Calculated properties

When ScFrO2 [No. 194] is calculated with HSE03+SOC (remark: without LO-TO splitting), the highest-frequency Γ mode without LO–TO splitting is 564 cm-1.
When InGa2PAs2 [Cm] is calculated with PET-OMAD-S (machine-learned potential), the atomic volume is 23 Å^3/atom.
We ran HSE06 on SnAlPt [No. 216] and found that its elastic stiffness coefficient c44 is 43.35 GPa, its isotropic Poisson ratio (VRH) is 0.365, its longitudinal wave speed cL in a polycrystal is 4.362 km/s, its isotropic aggregate VS is 2.011 km/s and its ΘD (elastic) is 250.8 K.
We ran r2SCAN on RhGe2 [Fm-3m] and found that its ρ is 8.082 g/cc, its avg. NN distance rNN is 2.549 Å, its a is 5.886 Å and its average of the 4 shortest interatomic distances from the Ge site is 2.549 Å.
We ran HSE06 on Cd3Sb2 [No. 164] and found that its near-Fermi-level density of states (DOS, window half-width ≈ 0.2 eV) is 0.238 states/eV per atom.
When CrNb2Ti [No. 123] is calculated with r2SCAN, the frequency of the lowest Γ-point optical mode (negative values denote imaginary frequencies) is 87.70 cm-1.
We ran PBEsol on CuNiWTa [No. 47] and found that its frequency of the lowest Γ-point optical mode (negative values denote imaginary frequencies) is 110.5 cm-1.
We ran HISS on InCu2BaS4 [No. 23] and found that its atomic volume is 22 Å^3/atom.
We ran MS1 on B3 BeTe (sheared by +1.5% between the [110] and [001] axes) and found that its elastic strain energy is 0.848 meV per atom and its shearing stress (τ) is 0.807 GPa.
When VSi [No. 198] is calculated with HSE06, the atomic volume is 13 Å^3/atom.
When Ta2Ti4CN2 [C2] is calculated with PBEsol, the near-Fermi-level density of states (DOS, window half-width ≈ 0.2 eV) is 0.692 states/eV per atom, the shear modulus (VRH average) is 119.5 GPa, the Hill Young's modulus EH is 306.4 GPa, the isotropic Poisson ratio (VRH) is 0.282, the longitudinal wave speed cL in a polycrystal is 6.706 km/s and the isotropic aggregate VS is 3.697 km/s.
When Al6CuPt [No. 123] is calculated with PBEsol, the incompressibility is 118 GPa.